Task: estimate the DFT-PBEsol result for Ta3Nb3C4 (space group Amm2).
Answer: longitudinal speed of sound in a polycrystal 6.400 km/s, transverse speed of sound in a polycrystal 3.585 km/s and elastic Debye temperature 521.5 K

Task: estimate the DFT-PBEsol result for HfZr2Ti3Nb3Ga3 (space group Cmm2).
Answer: longitudinal speed of sound in a polycrystal 4.866 km/s, transverse speed of sound in a polycrystal 2.340 km/s and elastic Debye temperature 301.7 K

Q: What does DFT-PBEsol give for Na2LiNb3O6 (space group Cm)?
A: The longitudinal speed of sound in a polycrystal is 6.886 km/s, the transverse speed of sound in a polycrystal is 3.995 km/s and the elastic Debye temperature is 602.0 K.

Q: What does DFT-r2SCAN give for Mg2AlB6 (space group R-3m)?
A: The longitudinal speed of sound in a polycrystal is 11.04 km/s, the transverse speed of sound in a polycrystal is 6.815 km/s and the elastic Debye temperature is 1075 K.

Q: What does MACE-MPA-0 (machine-learned potential) give for Cs2SrCaBr6 (space group Fm-3m)?
A: The longitudinal speed of sound in a polycrystal is 2.950 km/s, the transverse speed of sound in a polycrystal is 1.596 km/s and the elastic Debye temperature is 154.0 K.

Q: What does DFT-PBEsol give for Sc6OsRu3Au2 (space group I4mm)?
A: The longitudinal speed of sound in a polycrystal is 4.962 km/s, the transverse speed of sound in a polycrystal is 2.621 km/s and the elastic Debye temperature is 340.7 K.

Task: estimate the DFT-PBEsol result for Ta8Al2SiGe (space group P422).
Answer: longitudinal speed of sound in a polycrystal 5.210 km/s, transverse speed of sound in a polycrystal 2.989 km/s and elastic Debye temperature 388.7 K

Q: What does DFT-PBEsol give for Ti6SnPb (space group Amm2)?
A: The longitudinal speed of sound in a polycrystal is 4.925 km/s, the transverse speed of sound in a polycrystal is 2.343 km/s and the elastic Debye temperature is 301.6 K.

Q: What does DFT-HSE06 give for MgZn3TeS2Se (space group Amm2)?
A: The longitudinal speed of sound in a polycrystal is 4.603 km/s, the transverse speed of sound in a polycrystal is 2.421 km/s and the elastic Debye temperature is 280.8 K.

Task: estimate the DFT-HSE06 result for Ti8CO (space group Fm-3m).
Answer: longitudinal speed of sound in a polycrystal 7.777 km/s, transverse speed of sound in a polycrystal 4.356 km/s and elastic Debye temperature 592.3 K

Task: estimate the DFT-PBEsol result for InGaAlP3 (space group Pmm2).
Answer: longitudinal speed of sound in a polycrystal 5.923 km/s, transverse speed of sound in a polycrystal 3.312 km/s and elastic Debye temperature 392.5 K

Q: What does DFT-PBEsol give for MgZn2Hg3S5Se (space group Cm)?
A: The longitudinal speed of sound in a polycrystal is 3.867 km/s, the transverse speed of sound in a polycrystal is 1.805 km/s and the elastic Debye temperature is 212.1 K.

Q: What does SevenNet-0 (machine-learned potential) give for K2NaAgF6 (space group Fm-3m) (remark: doubtful: the cell is unstable against strain in DFT)?
A: The longitudinal speed of sound in a polycrystal is 4.141 km/s, the transverse speed of sound in a polycrystal is 2.188 km/s and the elastic Debye temperature is 287.2 K.

Task: estimate the DFT-PBEsol result for Ca10CuAg (space group I4/mmm).
Answer: longitudinal speed of sound in a polycrystal 3.994 km/s, transverse speed of sound in a polycrystal 2.189 km/s and elastic Debye temperature 224.1 K

Task: estimate the DFT-PBEsol result for ZrV4Mo (space group F-43m).
Answer: longitudinal speed of sound in a polycrystal 5.557 km/s, transverse speed of sound in a polycrystal 1.916 km/s and elastic Debye temperature 263.7 K

Q: What does DFT-PBEsol give for Ti5Cu (space group Cmmm)?
A: The longitudinal speed of sound in a polycrystal is 5.498 km/s, the transverse speed of sound in a polycrystal is 2.377 km/s and the elastic Debye temperature is 319.9 K.